First-principles data

When CaIr3Si7 (space group R-3c, no. 167) is calculated with r2SCAN, the plasma frequency is 2.50 eV, the rms Fermi velocity is 3.82 ×10⁵ m/s, the resistivity times mean free path is 31.9 ×10⁻¹⁶ Ω m², the lowest plasma frequency is 1.98 eV, the highest plasma frequency is 2.73 eV and the resistivity times mean free path along best axis is 26.8 ×10⁻¹⁶ Ω m².
We ran r2SCAN on Au12CuMg3 (space group P4/mmm, no. 123) and found that its plasma frequency is 7.23 eV, its rms Fermi velocity is 10.8 ×10⁵ m/s, its resistivity times mean free path is 10.5 ×10⁻¹⁶ Ω m², its lowest plasma frequency is 7.12 eV, its highest plasma frequency is 7.29 eV and its resistivity times mean free path along best axis is 10.4 ×10⁻¹⁶ Ω m².
When AuInBi (space group C2/m) is calculated with r²SCAN+rVV10, the plasma frequency is 5.75 eV, the rms Fermi velocity is 9.93 ×10⁵ m/s, the resistivity times mean free path is 15.5 ×10⁻¹⁶ Ω m², the lowest plasma frequency is 4.76 eV, the highest plasma frequency is 6.21 eV and the resistivity times mean free path along best axis is 13.4 ×10⁻¹⁶ Ω m².
We ran r2SCAN on Ag9CaLa2 (space group R-3m, no. 166) and found that its plasma frequency is 3.24 eV, its rms Fermi velocity is 3.78 ×10⁵ m/s, its resistivity times mean free path is 19.5 ×10⁻¹⁶ Ω m², its lowest plasma frequency is 2.63 eV, its highest plasma frequency is 3.51 eV and its resistivity times mean free path along best axis is 16.6 ×10⁻¹⁶ Ω m².